Computed values

underdense amorphous InGaZnO4 of density 5.24 g/cm³, Zn atom (bonded to 4 O at 1.89 to 2.02 Å), pristine, quenched model 3 by r2SCAN with semicore states (remark: such values missed their lab check; a learned potential made the glass) => ⁶⁷Zn quadrupolar coupling constant C_Q 22.2 MHz